SrCaAlSi2 (#62) by DFT (PBEsol) → calculated density 3.13 g/cm^3, energy above the convex hull of competing phases 93 meV atom⁻¹, N(E_F) 0.45 per eV per atom
FeAlN2 (#115) by r2SCAN meta-GGA → calculated density 4.28 g/cm^3, energy above the convex hull of competing phases 40 meV atom⁻¹, cohesive energy 5.31 eV atom⁻¹
MgInAlS4 (#74) by r2SCAN+rVV10 → calculated density 3.45 g/cm^3, energy above the convex hull of competing phases 24 meV atom⁻¹, cohesive energy 4.14 eV atom⁻¹
bismuth nickel manganese oxide (Bi2NiMnO6) (#15) by r2SCAN+U → calculated density 8.87 g/cm^3, energy above the convex hull of competing phases 15 meV atom⁻¹
Pb2MoO4 (#14) by r2SCAN+U → calculated density 8.69 g/cm^3, energy above the convex hull of competing phases 58 meV atom⁻¹
Na2TaNbO4 (#187) by r2SCAN meta-GGA → calculated density 7.35 g/cm^3, energy above the convex hull of competing phases 8 meV atom⁻¹, cohesive energy 5.93 eV atom⁻¹
TiNbRu4Ga2 (P4/mmm) by DFT (PBEsol) → calculated density 10.12 g/cm^3, energy above the convex hull of competing phases -11 meV atom⁻¹, N(E_F) 0.60 per eV per atom
Ti4MoAl (#156) by r2SCAN meta-GGA → calculated density 5.26 g/cm^3, energy above the convex hull of competing phases 39 meV atom⁻¹, cohesive energy 4.85 eV atom⁻¹, N(E_F) 0.60 per eV per atom
CuPdPt2O7 (#65) by r2SCAN+U → calculated density 8.30 g/cm^3, energy above the convex hull of competing phases 84 meV atom⁻¹
SrMnO3 (Pm-3m) by r2SCAN meta-GGA → calculated density 5.80 g/cm^3, energy above the convex hull of competing phases 39 meV atom⁻¹, cohesive energy 5.29 eV atom⁻¹
CaGa2AlON3 (R3m) by r2SCAN meta-GGA → calculated density 4.66 g/cm^3, cohesive energy 5.02 eV atom⁻¹
V2Au3N (#164) by r2SCAN meta-GGA → calculated density 13.95 g/cm^3, energy above the convex hull of competing phases 34 meV atom⁻¹, cohesive energy 4.58 eV atom⁻¹, N(E_F) 0.43 per eV per atom
CsCl-type cesium fluoride (#221) by r2SCAN+rVV10 → calculated density 5.41 g/cm^3, energy above the convex hull of competing phases 51 meV atom⁻¹, cohesive energy 3.68 eV atom⁻¹; vs experiment: CsF (Fm-3m): density = 4.64 g/cm³ (single crystal), cohesive energy = 3.6 eV per atom (from formation heats)
ErScZr2Ru4 (P4/mmm) by r2SCAN meta-GGA → calculated density 9.53 g/cm^3, energy above the convex hull of competing phases 4 meV atom⁻¹, N(E_F) 0.36 per eV per atom
PtSnO4 (#10) by r2SCAN meta-GGA → calculated density 8.20 g/cm^3, energy above the convex hull of competing phases 76 meV atom⁻¹, cohesive energy 4.55 eV atom⁻¹
molybdenum digermanide (MoGe2) (#180) by r2SCAN meta-GGA → calculated density 8.88 g/cm^3, energy above the convex hull of competing phases 93 meV atom⁻¹, cohesive energy 4.51 eV atom⁻¹, N(E_F) 0.07 per eV per atom; vs experiment: MoGe2 (β, MoSi2 type, I4/mmm): density = 8.91 g/cm³ (X-ray)
beryllium silicon nitride (BeSiN2) (#29) by r2SCAN+rVV10 → calculated density 3.26 g/cm^3, energy above the convex hull of competing phases -149 meV atom⁻¹, cohesive energy 6.03 eV atom⁻¹; vs experiment: BeSiN2 (wurtzite, P63mc): density = 3.24 g/cm³ (X-ray density)
lanthanum niobate (LaNbO4) (#13) by r2SCAN meta-GGA → calculated density 5.94 g/cm^3, energy above the convex hull of competing phases 7 meV atom⁻¹, cohesive energy 7.04 eV atom⁻¹; vs experiment: LaNbO4 (monoclinic, C2/c): density = 5.906 g/cm³ (powder, X-ray density, XRD unit cell)
WSb2O8 (#7) by r2SCAN+rVV10 → calculated density 7.21 g/cm^3, energy above the convex hull of competing phases 16 meV atom⁻¹, cohesive energy 5.13 eV atom⁻¹
Ti3Ru2OsP3 (#38) by r2SCAN+rVV10 → calculated density 8.52 g/cm^3, energy above the convex hull of competing phases 11 meV atom⁻¹, cohesive energy 6.32 eV atom⁻¹, N(E_F) 0.81 per eV per atom
CuGe2 (#225) by r2SCAN meta-GGA → calculated density 6.84 g/cm^3, energy above the convex hull of competing phases 203 meV atom⁻¹, cohesive energy 3.67 eV atom⁻¹, N(E_F) 0.35 per eV per atom
LiCaCuSiS4 (#7) by r2SCAN meta-GGA → calculated density 2.73 g/cm^3, energy above the convex hull of competing phases 36 meV atom⁻¹, cohesive energy 4.25 eV atom⁻¹
NbTcGa2Al8 (#149) by r2SCAN meta-GGA → calculated density 4.92 g/cm^3, energy above the convex hull of competing phases 78 meV atom⁻¹, cohesive energy 4.18 eV atom⁻¹, N(E_F) 0.18 per eV per atom
Li2O2 (P42/mnm) by r2SCAN meta-GGA → calculated density 1.98 g/cm^3, energy above the convex hull of competing phases 46 meV atom⁻¹, cohesive energy 3.69 eV atom⁻¹; vs experiment: Li2O2 (P63/mmc): density = 2.297 g/cm³